PBEsol on r2SCAN+rVV10 geometries predicts that a substrate-free Hf$_{0.5}$Zr$_{0.5}$O$_{2}$ film 6 cation layers thick, cut parallel to the (100) plane of the antipolar Pbca crystal (indexed on a 10.0 × 5.2 × 5.1 Å cell, Hf and Zr in alternate planes, with 2 H2O taken up on each face per 27 Å² cell) (remark: the same calculation in r2SCAN+rVV10 missed its lab check; the bare film is only metastable) has a ΔE$_{ads}$ per H$_{2}$O vs. the bare slab (exothermic if negative) of -1.640 eV.
LDA on r2SCAN+rVV10 geometries gives a free-standing (101) slab of polar orthorhombic (Pca21) HfO$_{2}$ with 8 cation layers (polar axis c, with 2 × (OH⁻ added on the positive face and H⁺ added on the negative face) per 36 Å² cell) (remark: not checked against measurements; includes the effect of the field from its faces' net charge; the bare film is only metastable) an E$_{ads}$ per charge pair put on the faces of the bare film by taking up H$_{2}$O (negative if favourable) of -2.583 eV.